We ran r²SCAN on praseodymium nickel carbide (Pr4Ni3C5) [C2/m, No. 12] and found that its ratio of the second-greatest to the greatest of the three principal plasma energies is 0.86, its share of sunlight that a flat surface absorbs is 51 %, its transmittance of daylight through a film 10 nm thick is 38 %, its plasmonic quality −ε1/ε2 at 633 nm is 0.00, its reflectance at 633 nm is 47 % and its contrast of the reflectance between polarisations at 633 nm is 16 points.
When wurtzite-stannite Cu2HgGeS4 is calculated with HSE06, the calculated least direct gap is 1.23 eV, the density is 5.43 g/cm³ and the energy above competing phases is -20 meV/atom. When it is measured, the band gap is 1.6 eV (high-temperature orthorhombic) and the density is 5.526 g/cm³ (wurtz-stannite, 300 K, X-ray).
We ran r²SCAN on Rb8SnO6 [P63cm] and found that its volume is 24 Å³ per atom.
When radium tungsten oxide (RaW3O10) [P21/c, No. 14] is calculated with r2SCANh, the formation energy is -2.5 eV per atom.
When ordered ZnSn0.5Ge0.5As2 [I-4, No. 82] is calculated with HSE06, the calculated least direct gap is 0.88 eV.
When Ag2MgSiSeS3 [Cm] (temperature: 300) is calculated with HSE06, the lattice thermal conductivity along c at 300 K by the Boltzmann equation in HSE06 is 1.11 W/(m K).
We ran r²SCAN on melilite-type Sr2MgGe2O7 and found that its magnetic moment is 0.0 μB per atom.
We ran r²SCAN on thorium rhenium silicide (ThRe2Si2) [Imma, No. 74] and found that its formation energy is -0.6 eV per atom.
We ran r2SCAN+rVV10 on LaAsP [P21/c, No. 14] and found that its formation energy is -1.3 eV per atom.
When magnesium tin antimonide (MgSn2Sb2) [Cmc21, No. 36] is calculated with Ziman's formula (on r2SCAN's electron-phonon coupling, with PBEsol's spin-orbit correction), the rise of the phonon-limited resistivity with temperature at 300 K in r2SCAN, with any correction for spin-orbit coupling is 0.339 % per K.
When SrCaPd intermetallic [P21/c, No. 14] is calculated with r2SCAN, from the optical spectrum, the plasma energy of the free electrons is 2.59 eV.
When lithium thallium lead oxide (LiTlPbO4) [Imma, No. 74] is calculated with r²SCAN, the lattice thermal conductivity along a at 300 K by the Boltzmann equation in r2SCAN is 3.70 W/(m K), the lattice thermal conductivity along b at 300 K by the Boltzmann equation in r2SCAN is 2.90 W/(m K), the lattice thermal conductivity along c at 300 K by the Boltzmann equation in r2SCAN is 3.07 W/(m K), the free path beyond which half of the heat is carried at 300 K by the Boltzmann equation in r2SCAN is 12.1 nm, the mean lattice thermal conductivity with one isotope of each element at 300 K by the Boltzmann equation in r2SCAN is 3.23 W/(m K) and the share of the heat-carrying phonons' scattering that is by four-phonon collisions at 300 K by the Boltzmann equation in r2SCAN is 13.5 %.